Q: What does PET-MAD-S 1.6 (machine-learned potential) give for CsRbHfBr₄I₂ (space group Cm)?
A: The formation energy from the elements is -1.9 eV per atom.

Task: estimate the r²SCAN result for Pb2Be2SSe3 (space group P3m1).
Answer: formation energy from the elements -0.6 eV per atom

Task: estimate the HSE result for Y₂S₂Te (space group Immm).
Answer: calculated electronic band gap 2.6 eV

Task: estimate the DFT-LDA result for ZrLiSi (space group P6̄m2).
Answer: density of states N(E) averaged over approximately EF ± 0.2 eV 0.634 states/eV per atom and ⟨vF⟩ 2.663 10⁵ m/s

Task: estimate the GGA-PBEsol result for Cu2SnTe3 (space group Imm2) (at 3 GPa).
Answer: density of states N(E) averaged over approximately EF ± 0.2 eV 0.125 states/eV per atom

Task: estimate the MACE-MPA-0 (machine-learned potential) result for BaAlAs₂O₈ (space group P3̄m1).
Answer: shear modulus (VRH average) 28.99 GPa, modulus of elasticity (Hill average) 76.24 GPa, elastic stiffness constant C11 142.2 GPa, elastic stiffness constant C12 69.04 GPa, elastic stiffness constant C13 35.42 GPa and elastic stiffness constant C33 86.59 GPa

Task: estimate the OFR2 result for Au₂NiGa (space group P4/mmm).
Answer: formation energy from the elements -0.1 eV per atom

Task: estimate the r²SCAN result for La₂Ni₈SiGe (space group Immm).
Answer: lattice parameter along the a axis 5.192 angstrom, cell parameter along the b axis 7.974 angstrom, cell parameter along the c axis 8.311 angstrom, calculated density 8.185 g cm⁻³ and mean nearest-neighbour distance 2.470 angstrom

Q: What does GGA-PBEsol give for Cs2NaZnF6 (space group Fm-3m)?
A: The wavenumber of the lowest-lying optical phonon at the Brillouin zone centre (negative if imaginary) is 76.04 cm⁻¹.

Q: What does GGA-PBEsol give for CsRbZn₂P₂ (space group P3̄m1)?
A: The hole effective mass mh* harmonically averaged over directions is 0.187 m₀, the shear modulus (VRH average) is 27.11 GPa, the modulus of elasticity (Hill average) is 66.24 GPa, the elastic stiffness constant C11 is 106.3 GPa and the elastic stiffness constant C12 is 30.42 GPa.

Task: estimate the r²SCAN result for WVN (space group C2/m).
Answer: density of states N(E) averaged over approximately EF ± 0.2 eV 0.551 states/eV per atom, directionally averaged bare plasma frequency 3.359 eV and orientationally averaged ρλ figure of merit 14.33 10⁻¹⁶ Ω m²

Task: estimate the CHGNet 0.3.0 (machine-learned potential) result for hexagonal VSi₂ (uniaxially strained by -1.2% along [112̄0]) (remark: without LO-TO splitting).
Answer: highest-frequency Γ mode without LO–TO splitting 313 cm⁻¹